DFT results

Calculations on an In atom (neighbours O at 2.02, 2.12, 2.13, 2.17 and 2.23 Å; nearest metal In at 3.22 Å; 2.8 Å from the defect) at interstitial H (charge +1; as a hydroxyl; nearest metals In at 2.6 Å, In at 2.6 Å, In at 2.7 Å, In at 2.8 Å and In at 2.8 Å) in a-InZnO (In:Zn = 1:1) with HSE06 on r2SCAN geometries (remark: such values missed their lab check, which had only other elements; a learned potential made the glass; includes a lasting rearrangement of the glass) yield a ¹¹⁵In NQCC (C_Q) of -210 MHz and an EFG tensor asymmetry of 0.21. Calculations on layered hexagonal (held flat) Al0.67Sc0.33N with O on 6.25% of the anion sites and compensating vacancies on 2.08% of the cation sites (stress-free, one quasi-random Al31Sc16N45O3 cell) with DFT (LDA) (remark: not checked against measurements) yield an a of 3.406 Å and a c-axis lattice constant of 4.228 Å. Calculations on the dissociation of adsorbed SiHBr₂ into adsorbed SiHBr and Br on Si/Ti-terminated C54 TiSi₂(131) (a < b < c setting) with optB88-vdW//rev-vdW-DF2 (remark: the same calculation in rev-vdW-DF2 missed its lab check) yield an activation energy from the adsorbed reactant of 0.03 eV. Calculations on the reaction CCCHO* + O* → CCCO* + OH* on Ru(10-15) with r2SCAN+rVV10//rev-vdW-DF2 (remark: the same calculation in rev-vdW-DF2 missed its lab check) yield a ΔE‡ from the separately adsorbed reactants of 1.79 eV. Calculations on the dissociation of an isolated CoCl₃ molecule into CoCl₂ and Cl⁻ upon capture of a free electron with CCSD(T)//ωB97X-D3(BJ) (remark: not checked against measurements) yield a 0 K thermochemical threshold energy of -1.70 eV. Calculations on AlH₂(acac) on Al/Rh-terminated RhAl(110) (acac: acetylacetonate) with rev-vdW-DF2 yield a longest Al-H bond length in the adsorbate of 2.02 Å. Calculations on H loss from cyclo[CCCH₂CHCHCHCHCH]* to the surface, giving cyclo[CCCH₂CCHCHCHCH]* + H*, on Al/Ir-terminated IrAl(110) with harmonic transition-state theory on r2SCAN+rVV10//rev-vdW-DF2 (remark: the same calculation in rev-vdW-DF2 missed its lab check on barriers) yield a log10(kf/s⁻¹) at 200 °C of 1.4, a log10(kf/s⁻¹) at 300 °C of 3.4, a log10(kf/s⁻¹) at 400 °C of 4.9 and a log10 of the site-normalized backward rate constant in s⁻¹ at unit coverages, 300 °C of 7.4. With DFT-PBEsol, we obtain for the band of the symmetric N-H stretch of hydrogen-bonded NH2 bonded to N (one mode per cell) at the reacting site after the step N-MoF5* + N2H4 → N-MoF4(NHNH2)* + HF (earlier: MoF6 binds at N-H and loses F as HF; one surface proton had also moved) on NH₂/NH-terminated β-Si₃N₄(0001) (6.0 NH₂ nm⁻², 6.0 NH nm⁻²) (1.5 nm² cell) (remark: such values missed their lab check in r2SCAN+rVV10; the product may have lower forms) a harmonic wavenumber of 3286 cm⁻¹.